r2SCAN ΔSCF predicts that the nearest metal to an H on metal at interstitial H (charge -1) in indium zinc oxide (amorphous, 1 In per 2 Zn) (remark: not checked against measurements; a learned potential made the glass; without the cell's charged background, about 0.2 eV higher per unit of positive charge; some sites may ionize in a larger cell; some sites aren't minima in HSE06; some sites include a lasting rearrangement of the glass; most sites probably have a lower form) has a core-level Zn 2p binding-energy shift (relative to its element's mean in the defect-free film, mean over 24 sites where that is Zn) of 0.05 eV, a core-level Zn 2p binding-energy shift (relative to its element's mean in the defect-free film, lowest of 24 sites where that is Zn) of -0.35 eV, a core-level Zn 2p binding-energy shift (relative to its element's mean in the defect-free film, highest of 24 sites where that is Zn) of 0.46 eV, a core-level Zn 2p binding-energy shift (relative to its element's mean in the defect-free film, mean over the 15 sites where it's bonded to 3 O and 1 H) of 0.10 eV and a core-level Zn 2p binding-energy shift (relative to its element's mean in the defect-free film, mean over the 9 sites where it's bonded to 4 O and 1 H) of -0.04 eV. r2SCAN ΔSCF gives a Zn atom (neighbours O at 1.92, 1.94 and 2.08 Å; H at 1.59 Å; nearest metal Zn at 2.83 Å; 1.59 Å from the defect) at interstitial H (charge -1; as H on metal; nearest metals Zn at 1.6 Å, Zn at 1.8 Å, Ga at 3.1 Å, Ga at 3.1 Å and Zn at 3.3 Å) in gallium zinc oxide (amorphous, 1 Ga per 1 Zn) (remark: not checked against measurements; a learned potential made the glass; usually not the lowest form at this charge; without the cell's charged background, about 0.2 eV higher per unit of positive charge) a core-level Zn 2p binding-energy shift (relative to its element's mean in the defect-free film) of -0.14 eV. r2SCAN ΔSCF gives a Zn atom (neighbours O at 1.96, 1.98, 2.09, 2.13 and 2.17 Å; nearest metal In at 2.85 Å) in amorphous 2:1:2 indium-gallium-zinc oxide (no defects, quench #7) (remark: not checked against measurements; a learned potential made the glass) a core-level Zn 2p binding-energy shift (relative to its element's mean in the defect-free film) of -0.34 eV. LAK ΔSCF on r2SCAN geometries gives a Zn atom (with a share of the trapped electrons; neighbours O at 1.92, 1.95 and 2.33 Å; nearest metal In at 2.51 Å; 2.68 Å from the defect) at interstitial H (charge -1; as a hydroxyl; nearest metals Zn at 2.5 Å, Zn at 2.6 Å, Zn at 2.7 Å, Zn at 2.7 Å and In at 2.9 Å) in indium zinc oxide (amorphous, 1 In per 3 Zn) (remark: not checked against measurements; a learned potential made the glass; it may ionize in a larger cell; metals trap two of the electrons, and in HSE06 such forms are almost never as stable as charge +1; includes a lasting rearrangement of the glass; without the cell's charged background, about 0.2 eV higher per unit of positive charge) a core-level Zn 2p binding-energy shift (relative to its element's mean in the defect-free film) of 0.16 eV. HSE06 ΔSCF on r2SCAN geometries predicts that a Zn atom (neighbours O at 1.95, 1.95 and 1.97 Å; H at 1.61 Å; nearest metal Ga at 2.89 Å; 1.61 Å from the defect) at interstitial H (charge -1; as H on metal; nearest metals Zn at 1.6 Å, Ga at 1.7 Å, Ga at 3.0 Å, Ga at 3.1 Å and Ga at 3.6 Å) in gallium zinc oxide (amorphous, 5 Ga per 1 Zn) (remark: not checked against measurements; a learned potential made the glass; usually not the lowest form at this charge; without the cell's charged background, about 0.2 eV higher per unit of positive charge) has a core-level Zn 2p binding-energy shift (relative to its element's mean in the defect-free film) of -0.30 eV. HSE06 ΔSCF on r2SCAN geometries gives a Zn atom (neighbours O at 1.92, 1.93, 2.03 and 2.06 Å; nearest metal In at 3.12 Å) in indium zinc oxide (amorphous, 1 In per 1 Zn) (no defects, quench #7) (remark: not checked against measurements; a learned potential made the glass) a core-level Zn 2p binding-energy shift (relative to its element's mean in the defect-free film) of -0.07 eV. LAK ΔSCF on r2SCAN geometries gives a metal with a share of the trapped electrons at interstitial H (charge -1; with two electrons trapped on metals) in amorphous 4:1:1 indium-gallium-zinc oxide (remark: not checked against measurements; a learned potential made the glass; without the cell's charged background, about 0.2 eV higher per unit of positive charge; most sites may ionize in a larger cell; some sites include a lasting rearrangement of the glass; most sites are probably less stable than at charge +1) a core-level Zn 2p binding-energy shift (relative to its element's mean in the defect-free film, mean over 4 sites where that is Zn) of -0.30 eV, a core-level Zn 2p binding-energy shift (relative to its element's mean in the defect-free film, lowest of 4 sites where that is Zn) of -0.51 eV and a core-level Zn 2p binding-energy shift (relative to its element's mean in the defect-free film, highest of 4 sites where that is Zn) of -0.07 eV. r2SCAN ΔSCF gives a Zn atom (neighbours O at 1.93, 1.96 and 2.00 Å; H at 1.65 Å; nearest metal Ga at 2.81 Å; 1.65 Å from the defect) at interstitial H (charge -1; as H on metal; nearest metals Zn at 1.7 Å, Ga at 1.7 Å, Ga at 2.8 Å, Ga at 3.0 Å and Ga at 3.4 Å) in amorphous Ga-Zn oxide (Ga:Zn = 2:1) (remark: not checked against measurements; a learned potential made the glass; usually not the lowest form at this charge; without the cell's charged background, about 0.2 eV higher per unit of positive charge) a core-level Zn 2p binding-energy shift (relative to its element's mean in the defect-free film) of 0.75 eV. HSE06 ΔSCF on r2SCAN geometries predicts that a Zn atom (neighbours O at 1.98, 1.99, 2.01 and 2.18 Å; nearest metal Ga at 2.88 Å) in amorphous 1:3:2 indium-gallium-zinc oxide (no defects, quench #8) (remark: not checked against measurements; a learned potential made the glass) has a core-level Zn 2p binding-energy shift (relative to its element's mean in the defect-free film) of 0.32 eV. LAK ΔSCF on r2SCAN geometries gives a Zn atom (neighbours O at 1.83, 1.85 and 2.01 Å; nearest metal In at 2.82 Å; 3.11 Å from the defect) at interstitial H (charge +1; as a hydroxyl; nearest metals Zn at 2.5 Å, In at 2.6 Å, In at 2.7 Å, In at 3.1 Å and Zn at 3.1 Å) in amorphous In-Zn oxide (In:Zn = 2:1) (remark: not checked against measurements; a learned potential made the glass; includes a lasting rearrangement of the glass; without the cell's charged background, about 0.2 eV higher per unit of positive charge) a core-level Zn 2p binding-energy shift (relative to its element's mean in the defect-free film) of 0.74 eV. LAK ΔSCF on r2SCAN geometries gives a Zn atom (neighbours O at 1.93, 2.02, 2.04 and 2.25 Å; H at 1.82 Å; nearest metal In at 2.80 Å; 1.82 Å from the defect) at an O vacancy with one H 2.2 Å away (charge -1; as H on metal; the missing O was bonded to 1 In, 1 Ga and 2 Zn; the metals nearest to the vacant site are Ga at 1.7 Å, Zn at 1.8 Å, Zn at 2.3 Å, In at 2.4 Å and Zn at 2.9 Å) in amorphous InGaZnO4 (cooled at 3 K/ps) (remark: not checked against measurements; a learned potential made the glass; metals trap two of the electrons, and in HSE06 such forms are almost never as stable as charge +1; without the cell's charged background, about 0.2 eV higher per unit of positive charge) a core-level Zn 2p binding-energy shift (relative to its element's mean in the defect-free film) of -0.08 eV. LAK ΔSCF on r2SCAN geometries predicts that a Zn atom (neighbours O at 1.93, 1.97, 1.99 and 2.06 Å; nearest metal Ga at 3.10 Å) in amorphous 3:2:1 indium-gallium-zinc oxide (no defects, quench #8) (remark: not checked against measurements; a learned potential made the glass) has a core-level Zn 2p binding-energy shift (relative to its element's mean in the defect-free film) of 0.07 eV. LAK ΔSCF on r2SCAN geometries predicts that a Zn atom (neighbours O at 1.86, 2.00, 2.05 and 2.06 Å; nearest metal Zn at 2.92 Å) in amorphous 2:1:3 indium-gallium-zinc oxide (no defects, quench #6) (remark: not checked against measurements; a learned potential made the glass) has a core-level Zn 2p binding-energy shift (relative to its element's mean in the defect-free film) of 0.29 eV. LAK ΔSCF on r2SCAN geometries predicts that a Zn atom (neighbours O at 1.90, 1.91, 2.05 and 2.09 Å; nearest metal Zn at 2.88 Å; 2.42 Å from the defect) at interstitial H (charge +1; as a hydroxyl; nearest metals Zn at 2.3 Å, Zn at 2.4 Å, Zn at 2.8 Å, Zn at 2.9 Å and In at 2.9 Å) in amorphous 1:3:6 indium-gallium-zinc oxide (remark: not checked against measurements; a learned potential made the glass; without the cell's charged background, about 0.2 eV higher per unit of positive charge) has a core-level Zn 2p binding-energy shift (relative to its element's mean in the defect-free film) of -0.05 eV. r2SCAN ΔSCF predicts that a Zn atom (neighbours O at 1.83, 1.85 and 1.94 Å; nearest metal Zn at 2.86 Å; 2.7 Å from the defect) at an O vacancy (charge +2; the missing O was bonded to 1 Ga and 3 Zn; nearest metals Zn at 2.3 Å, Zn at 2.4 Å, Zn at 2.7 Å, Ga at 3.0 Å and Ga at 3.5 Å) in gallium zinc oxide (amorphous, 1 Ga per 2 Zn) (remark: not checked against measurements; a learned potential made the glass; without the cell's charged background, about 0.2 eV higher per unit of positive charge) has a core-level Zn 2p binding-energy shift (relative to its element's mean in the defect-free film) of 0.81 eV. LAK ΔSCF on r2SCAN geometries gives a Zn atom (with a share of the trapped electrons; neighbours O at 1.79, 1.83 and 2.50 Å; nearest metal Zn at 2.81 Å; 2.21 Å from the defect) at an O vacancy (charge 0; the missing O was bonded to 1 Ga and 2 Zn; nearest metals Ga at 1.5 Å, Zn at 1.5 Å, Zn at 2.2 Å, Zn at 3.2 Å and Zn at 3.6 Å) in amorphous Ga-Zn oxide (Ga:Zn = 1:5) (remark: not checked against measurements; a learned potential made the glass) a core-level Zn 2p binding-energy shift (relative to its element's mean in the defect-free film) of 0.66 eV. r2SCAN ΔSCF gives a Zn atom (neighbours O at 2.05, 2.10, 2.12 and 2.14 Å; H at 1.74 Å; nearest metal Ga at 2.87 Å; 1.74 Å from the defect) at interstitial H (charge -1; as H on metal; nearest metals Zn at 1.7 Å, Zn at 2.0 Å, In at 2.4 Å, In at 2.8 Å and Ga at 3.6 Å) in amorphous 2:3:1 indium-gallium-zinc oxide (remark: not checked against measurements; a learned potential made the glass; usually not the lowest form at this charge; includes a lasting rearrangement of the glass; without the cell's charged background, about 0.2 eV higher per unit of positive charge) a core-level Zn 2p binding-energy shift (relative to its element's mean in the defect-free film) of -0.15 eV. LAK ΔSCF on r2SCAN geometries predicts that a Zn atom (with a share of the trapped electrons; neighbours O at 1.99, 2.02 and 2.05 Å; nearest metal In at 2.74 Å; 3.77 Å from the defect) at interstitial H (charge -1; as a hydroxyl; nearest metals Zn at 2.4 Å, Zn at 2.5 Å, Zn at 2.7 Å, Zn at 2.8 Å and In at 2.8 Å) in indium zinc oxide (amorphous, 1 In per 5 Zn) (remark: not checked against measurements; a learned potential made the glass; it may ionize in a larger cell; metals trap two of the electrons, and in HSE06 such forms are almost never as stable as charge +1; includes a lasting rearrangement of the glass; without the cell's charged background, about 0.2 eV higher per unit of positive charge) has a core-level Zn 2p binding-energy shift (relative to its element's mean in the defect-free film) of -0.10 eV. r2SCAN ΔSCF on HSE06 geometries gives a Zn atom (bonded to 4 O at 1.92 to 2.21 Å; 2.6 Å from the defect's centre; 6.2 Å into the amorphous InGaZnO4 from the interface) at an O vacancy with added F (charge +1; 6.4 Å into the amorphous InGaZnO4 from the interface) in a stack of amorphous SiO2 on amorphous InGaZnO4 (remark: atoms' shifts narrowly missed their lab check; one small model of the interface) a core-level Zn 2p binding-energy shift (relative to the same atom without the defect) of 0.65 eV. LAK ΔSCF on r2SCAN geometries predicts that a Zn atom (neighbours O at 1.96 and 1.97 Å; H at 1.64 Å; nearest metal Zn at 2.73 Å; 1.47 Å from the defect) at an O vacancy with one H 2.3 Å away (charge -1; as H on metal; the missing O was bonded to 1 In and 2 Zn; the metals nearest to the vacant site are Zn at 1.5 Å, Zn at 1.6 Å, In at 1.8 Å, In at 3.0 Å and In at 3.7 Å) in indium zinc oxide (amorphous, 5 In per 1 Zn) (remark: not checked against measurements; a learned potential made the glass; it may ionize in a larger cell; metals trap two of the electrons, and in HSE06 such forms are almost never as stable as charge +1; without the cell's charged background, about 0.2 eV higher per unit of positive charge) has a core-level Zn 2p binding-energy shift (relative to its element's mean in the defect-free film) of -0.02 eV. HSE06 ΔSCF on r2SCAN geometries predicts that a Zn_Ga-Se_As pair in zincblende GaAs (space group #216) (charge 0, atom: Zn with 3 As at 2.42 Å and 1 Se at 2.58 Å, part of the defect) (remark: such values missed their lab check, which had only other elements; one k-point can split like atoms by about 0.3 eV) has a core-level Zn 2p binding-energy shift (relative to Zn on Ga's site at charge -1) of 0.52 eV. HSE06 ΔSCF on r2SCAN geometries gives P on Se's site in zinc-blende ZnSe (space group F-43m) (charge -1, atom: Zn with 1 P at 2.28 Å and 3 Se at 2.50 Å, 2.3 Å from the defect) (remark: such values missed their lab check, which had only other elements) a core-level Zn 2p binding-energy shift (relative to the perfect crystal) of -0.79 eV. LAK ΔSCF on r2SCAN geometries predicts that a Zn atom (neighbours O at 1.92, 1.94, 2.00 and 2.03 Å; nearest metal Zn at 3.05 Å) in amorphous 5:1:6 indium-gallium-zinc oxide (no defects, quench #5) (remark: not checked against measurements; a learned potential made the glass) has a core-level Zn 2p binding-energy shift (relative to its element's mean in the defect-free film) of -0.43 eV. HSE06 ΔSCF on r2SCAN geometries gives a Zn atom (neighbours O at 1.94, 2.03 and 2.05 Å; H at 1.64 Å; nearest metal Ga at 3.15 Å; 1.64 Å from the defect) at interstitial H (charge -1; as H on metal; nearest metals Zn at 1.6 Å, Ga at 1.9 Å, Ga at 3.0 Å, Ga at 3.1 Å and Ga at 3.2 Å) in amorphous 1:2:1 indium-gallium-zinc oxide (remark: not checked against measurements; a learned potential made the glass; usually not the lowest form at this charge; without the cell's charged background, about 0.2 eV higher per unit of positive charge) a core-level Zn 2p binding-energy shift (relative to its element's mean in the defect-free film) of -0.14 eV.